DFT results

SCAN predicts that ScAlO$_{3}$ (R$\bar{3}$) has a harmonic average of the effective mass of holes over crystal directions of 1.090 mₑ.
HSE06 gives Ge$_{3}$Bi$_{2}$Te$_{6}$ (R$\bar{3}$m) (shear strain of +5.4% between the [1$\bar{1}$00] and [0001] directions) a calculated minimum direct band gap of 1.012 eV. Experimentally, unstrained Ge3Bi2Te6 (R-3m) has a band gap of 0.24 eV (0 K).
HSE06 gives ordered Hf$_{2}$Mo$_{0.5}$W$_{0.5}$Pb (P4/mmm) (ε$_{biax}$ = +3% in the (100) plane) an electronic DOS in a window of about ±0.2 eV centered on the Fermi energy of 0.324 states/eV per atom.
optB88-vdW predicts that Rb2Sc2Bi2Se (I4/mmm) has an electronic DOS in a window of about ±0.2 eV centered on the Fermi energy of 0.265 states/eV per atom.
AM05 gives Sc3Ti5N8 (R-3m) (+2% uniaxial strain along [1-100]) a calculated E$_{g}$ of 0.0 eV.
r2SCAN predicts that BaMgNi$_{5}$P$_{2}$ (P4/mmm) (under uniaxial strain of +1% in the [110] direction) has a mean strain normal to the load axis of -0.456 %.
LDA gives PtS$_{2}$ (P6$_{3}$mc) (at the lattice parameters of PbS$_{2}$) (remark: doubtful: it relaxed to a cell whose proportions differ from the given one's by over 8%) a harmonic average of the effective mass of holes over crystal directions of 0.889 mₑ, an elastic tensor component C$_{11}$ of 106.7 GPa, an elastic tensor component C$_{12}$ of -3.15 GPa, an elastic tensor component C$_{13}$ of -9.63 GPa and an elastic tensor component C$_{33}$ of -9.24 GPa.
r2SCAN+D3(BJ) predicts that C$_{6}$H$_{22}$Br$_{4}$N$_{2}$Sn (P$\bar{1}$) (under 1 GPa pressure) has a mean atomic volume of 11 A^3/atom.
rMS-RPBEl gives HfPdMnGa (F$\bar{4}$3m) an electronic DOS in a window of about ±0.2 eV centered on the Fermi energy of 0.152 states/eV per atom and a mean carrier speed at the Fermi energy of 2.739 10⁵ m/s.
PBEsol gives Sn7Ge2Si5 (R3m) an electronic DOS in a window of about ±0.4 eV centered on the Fermi energy of 0.117 states/eV per atom.
PBEsol+D3(BJ) gives NiAs-type AuSn (+2% equibiaxial strain in (0001), other strain components zero) an electronic DOS in a window of about ±0.2 eV centered on the Fermi energy of 0.331 states/eV per atom, a mean carrier speed at the Fermi energy of 11.52 10⁵ m/s, a total energy per atom referenced to zero strain of 11.08 meV/atom and an average of the two in-plane principal stresses (tension taken as positive) of 4.050 GPa.
PBEsol+SOC gives NaMnAs (P4/nmm) (under 4.5 GPa pressure) an electronic DOS in a window of about ±0.2 eV centered on the Fermi energy of 0.511 states/eV per atom, a maximum local spin moment of 1.634 μ_B and a largest orbital moment magnitude on any atom of 0.026 μ_B. Experimentally, NaMnAs (PbFCl type, P4/nmm) at ambient pressure has an ordered moment of 4.01 μB (for Mn, extrapolated to 0 K).